Simulation summary

Task: estimate the r2SCAN+rVV10 result for monoclinic Sr₆Te₅Se (space group C2/m, no. 12) (T = 600 K).
Answer: a-axis lattice thermal conductivity of a single 100 nm grain 2.4 W/(m·K), grain-interior phonon thermal conductivity parallel to b at 100 nm grain size 2.1 W/(m·K) and grain-interior phonon thermal conductivity parallel to c at 100 nm grain size 2.3 W/(m·K)

Task: estimate the r2SCAN result for CsPdAlF6 (space group Pnma) (at 300 K).
Answer: a-axis lattice thermal conductivity of a single 100 nm grain 0.89 W/(m·K), grain-interior phonon thermal conductivity parallel to b at 100 nm grain size 1.7 W/(m·K) and grain-interior phonon thermal conductivity parallel to c at 100 nm grain size 0.77 W/(m·K)

Q: What does r2SCAN+U give for Li2CrVO4 (space group C2/m) (at 600 K)?
A: The a-axis lattice thermal conductivity of a single 100 nm grain is 2.6 W/(m·K), the grain-interior phonon thermal conductivity parallel to b at 100 nm grain size is 5.8 W/(m·K) and the grain-interior phonon thermal conductivity parallel to c at 100 nm grain size is 4.9 W/(m·K).

Task: estimate the r2SCAN result for tetragonal Ti₂Pt₂InBi (space group I4̄2d, no. 122) (T = 300 K).
Answer: a-axis lattice thermal conductivity of a single 100 nm grain 4.0 W/(m·K), grain-interior phonon thermal conductivity parallel to b at 100 nm grain size 4.0 W/(m·K) and grain-interior phonon thermal conductivity parallel to c at 100 nm grain size 3.6 W/(m·K)

Q: What does r2SCAN+U give for orthorhombic NiFeTa₄O₁₂ (space group Cmmm, no. 65) (T = 600 K)?
A: The a-axis lattice thermal conductivity of a single 100 nm grain is 2.8 W/(m·K), the grain-interior phonon thermal conductivity parallel to b at 100 nm grain size is 2.9 W/(m·K) and the grain-interior phonon thermal conductivity parallel to c at 100 nm grain size is 2.6 W/(m·K).

Q: What does r2SCAN+rVV10 give for rhombohedral Sb₂Te₂S (space group R3̄m, no. 166) (T = 300 K)?
A: The a-axis lattice thermal conductivity of a single 100 nm grain is 1.7 W/(m·K), the grain-interior phonon thermal conductivity parallel to b at 100 nm grain size is 1.7 W/(m·K) and the grain-interior phonon thermal conductivity parallel to c at 100 nm grain size is 0.32 W/(m·K).

Q: What does r2SCAN+rVV10 give for trigonal TiAt₂ (space group P3̄m1, no. 164) (T = 300 K)?
A: The a-axis lattice thermal conductivity of a single 100 nm grain is 3.2 W/(m·K), the grain-interior phonon thermal conductivity parallel to b at 100 nm grain size is 3.2 W/(m·K) and the grain-interior phonon thermal conductivity parallel to c at 100 nm grain size is 0.55 W/(m·K).

Task: estimate the r2SCAN+U result for monoclinic CoMnSeO₆ (space group C2/c, no. 15) (T = 600 K).
Answer: a-axis lattice thermal conductivity of a single 100 nm grain 7.5 W/(m·K), grain-interior phonon thermal conductivity parallel to b at 100 nm grain size 8.1 W/(m·K) and grain-interior phonon thermal conductivity parallel to c at 100 nm grain size 4.0 W/(m·K)

Q: What does r2SCAN give for hexagonal AuAlS₂ (space group P6₃/mmc, no. 194) (T = 300 K)?
A: The a-axis lattice thermal conductivity of a single 100 nm grain is 9.0 W/(m·K), the grain-interior phonon thermal conductivity parallel to b at 100 nm grain size is 9.0 W/(m·K) and the grain-interior phonon thermal conductivity parallel to c at 100 nm grain size is 11 W/(m·K).

Q: What does r2SCAN+rVV10 give for monoclinic SiSe₂ (silicon diselenide) (space group P2₁/c, no. 14) (T = 300 K)?
A: The a-axis lattice thermal conductivity of a single 100 nm grain is 0.51 W/(m·K), the grain-interior phonon thermal conductivity parallel to b at 100 nm grain size is 1.1 W/(m·K) and the grain-interior phonon thermal conductivity parallel to c at 100 nm grain size is 1.3 W/(m·K).

Task: estimate the r2SCAN+rVV10 result for orthorhombic GaRhSe₃ (space group Pnma, no. 62) (T = 300 K).
Answer: a-axis lattice thermal conductivity of a single 100 nm grain 2.1 W/(m·K), grain-interior phonon thermal conductivity parallel to b at 100 nm grain size 12 W/(m·K) and grain-interior phonon thermal conductivity parallel to c at 100 nm grain size 2.4 W/(m·K)

Q: What does r2SCAN give for monoclinic AuCrSe₄ (space group P2/m, no. 10) (T = 300 K)?
A: The a-axis lattice thermal conductivity of a single 100 nm grain is 2.7 W/(m·K), the grain-interior phonon thermal conductivity parallel to b at 100 nm grain size is 14 W/(m·K) and the grain-interior phonon thermal conductivity parallel to c at 100 nm grain size is 3.9 W/(m·K).

Q: What does r2SCAN give for tetragonal Ca₃Cu₂O₄Cl₂ (space group I4/mmm, no. 139) (T = 300 K)?
A: The a-axis lattice thermal conductivity of a single 100 nm grain is 4.3 W/(m·K), the grain-interior phonon thermal conductivity parallel to b at 100 nm grain size is 4.3 W/(m·K) and the grain-interior phonon thermal conductivity parallel to c at 100 nm grain size is 1.1 W/(m·K).

Task: estimate the r2SCAN result for monoclinic Sr₃B₂S₆ (space group C2/c, no. 15) (T = 600 K).
Answer: a-axis lattice thermal conductivity of a single 100 nm grain 0.90 W/(m·K), grain-interior phonon thermal conductivity parallel to b at 100 nm grain size 0.78 W/(m·K) and grain-interior phonon thermal conductivity parallel to c at 100 nm grain size 0.74 W/(m·K)

Task: estimate the r2SCAN result for BaScS2F (space group P4/mmm) (at 300 K).
Answer: a-axis lattice thermal conductivity of a single 100 nm grain 3.2 W/(m·K), grain-interior phonon thermal conductivity parallel to b at 100 nm grain size 3.2 W/(m·K) and grain-interior phonon thermal conductivity parallel to c at 100 nm grain size 4.7 W/(m·K)

Q: What does r2SCAN give for orthorhombic MgWO₄ (magnesium tungsten oxide) (space group Pbcn, no. 60) (T = 600 K)?
A: The a-axis lattice thermal conductivity of a single 100 nm grain is 2.6 W/(m·K), the grain-interior phonon thermal conductivity parallel to b at 100 nm grain size is 2.5 W/(m·K) and the grain-interior phonon thermal conductivity parallel to c at 100 nm grain size is 2.5 W/(m·K).